Computed values

CsRbMgSn (Amm2) by r²SCAN → distance to the next valence band 0.15 eV
Tl₃ICl₂ (Immm) by r2SCAN+rVV10 → distance to the next valence band 0.70 eV
SbOF₃ (P2₁2₁2₁) by r²SCAN → distance to the next valence band 0.00 eV
C₁₄H₁₆Cl₂N₂O₆ (P1̄) by r2SCAN+rVV10 → distance to the next valence band 0.48 eV
K₂LiIrF₆ (Fm3̄m) by r²SCAN → distance to the next valence band 0.00 eV
AgPtPS₂ (Cmc2₁) by r²SCAN → distance to the next valence band 0.49 eV
OsOF₄ (P2₁2₁2₁) by r2SCAN+rVV10 → distance to the next valence band 0.00 eV
NaNb₂O₄(AsO₄) (P2₁/c) by r²SCAN → distance to the next valence band 0.00 eV
BaCa₂In₆O₁₂ (P6̄) by r²SCAN → distance to the next valence band 0.01 eV
KLaSiS₄ (P2₁/m) by r2SCAN+rVV10 → distance to the next valence band 0.16 eV
Ba₂Zn₂As₃ (C2/m) by r2SCAN+rVV10 → distance to the next valence band 0.51 eV
CsRhMo2O8 (C2/m) by r²SCAN → distance to the next valence band 0.18 eV
Ag₂TeSeS₂ (Cc) by r2SCAN+rVV10 → distance to the next valence band 0.02 eV
NH4CH2NS2 (Pca21) by r2SCAN+rVV10 → distance to the next valence band 0.00 eV
K2Na2HgP2 (R-3m) by r2SCAN+rVV10 → distance to the next valence band 0.00 eV
Fr2NaAsBr6 (Fm-3m) by r2SCAN+rVV10 → distance to the next valence band 0.20 eV
SrSnSe₂ (Pmc2₁) by r2SCAN+rVV10 → distance to the next valence band 0.28 eV
C12H13BN8 (P21) by r2SCAN+rVV10 → distance to the next valence band 0.00 eV
Ag₃I₂Cl (P3m1) by r2SCAN+rVV10 → distance to the next valence band 0.00 eV
SrCd₃Br₈ (R3̄m) by r2SCAN+rVV10 → distance to the next valence band 0.00 eV
InGa3Sb4 (P-43m) by r2SCAN+rVV10 → distance to the next valence band 0.00 eV
LiSrB₉O₁₅ (R3c) by r²SCAN → distance to the next valence band 0.00 eV
C₆H₃₈B₂MgN₁₈ (R3̄) by r2SCAN+rVV10 → distance to the next valence band 0.11 eV
FrSbO(OH)₄ (P1̄) by r²SCAN → distance to the next valence band 0.00 eV
CsRbHfCl₆ (P3̄1c) by r2SCAN+rVV10 → distance to the next valence band 0.00 eV
Fr₂GaF₅ (P4/mmm) by r²SCAN → distance to the next valence band 0.15 eV
TlSr₂AcS₄ (P2/m) by r2SCAN+rVV10 → distance to the next valence band 1.09 eV
InAlSe₂ (Cm) by r2SCAN+rVV10 → distance to the next valence band 1.39 eV
BaAu2GeS4 (I222) by r2SCAN+rVV10 → distance to the next valence band 1.18 eV
YInTe2 (C2/m) by r2SCAN+rVV10 → distance to the next valence band 0.57 eV
Cs₄AgAuBr₂ (I4/mmm) by r2SCAN+rVV10 → distance to the next valence band 1.31 eV
C₇H₁₃Cl₃HgN₂ (Cc) by r2SCAN+rVV10 → distance to the next valence band 0.14 eV